r2SCAN+rVV10 with HSE06 band edges gives Ni_Ga in GaAlSb2 (space group P-4m2) (atomically ordered alloy) (remark: this method missed its lab check) a q_max (stable charge states) of 0.00 e.

DFT (r2SCAN) gives grain-boundary diffusion of Cu along the Σ11 (113)[1-10] symmetric tilt boundary of fcc Ir (remark: this method missed its lab check) a vacancy-mediated migration barrier of substitutional Cu on Ir sites along [1-10], as an Cu–vacancy pair of 1.31 eV and a vacancy-mediated migration barrier of substitutional Cu on Ir sites along [33-2], as an Cu–vacancy pair of 2.39 eV.

transition-state theory on HSE06-D3(BJ)//r2SCAN+rVV10 gives the etch step (*O)3SiF + Cl2(g) → (*O)2SiClF + *OCl (Cl2 breaking the Si-O back bond) on amorphous SiO2 with 4.1 F/nm² (bonded neighbors of one Si in the initial state: F (1.56 Å), O (1.61 Å), O (1.62 Å), O (1.63 Å), lateral cell area 1.45 nm²) (remark: r2SCAN+rVV10 missed its lab check on barriers; a lower path may exist; a spin crossing wasn't calculated; one patch of a glass that a learned potential made; one site of one small amorphous model; the surface is metastable, as it has a lower form) a log10 of the rate per vacant site in s⁻¹ for barrier crossing from the gas phase, 1 Torr and 25 °C of -54.8, a log10 of the rate per vacant site in s⁻¹ for barrier crossing from the gas phase, 1 Torr and 250 °C of -30.3, a log10 of the rate per vacant site in s⁻¹ for barrier crossing from the gas phase, 1 Torr and 600 °C of -17.1, a log10 of the rate coefficient in s⁻¹ for crossing the activation barrier from the adsorbed state, 25 °C of -50.9, a log10 of the rate coefficient in s⁻¹ for crossing the activation barrier from the adsorbed state, 250 °C of -23.9 and a log10 of the rate coefficient in s⁻¹ for crossing the activation barrier from the adsorbed state, 600 °C of -9.6.

DFT (r2SCAN) gives GaN:Ca (P6_3mc, N_Ca = 6.1×10²⁰ cm⁻³, substitutional on 1.39% of the Ga sublattice) (periodically doped with neutral impurities, r2SCAN cell parameters from before doping, excluding SOC) (remark: not checked against measurements; its carriers are neither clearly free nor bound; the valence band edge is ill-defined) a doping-induced valence-band-edge shift ΔE_v for the lowest split component (minority spin) of -0.089 eV, a spectral weight of the lowest VBM-derived level (minority spin) of 32 %, a ΔE_VBM (doped − undoped, 2nd-lowest sublevel, minority spin) of 0.072 eV and a spectral weight of the 2nd-lowest sublevel of the split VB edge for minority spin of 64 %.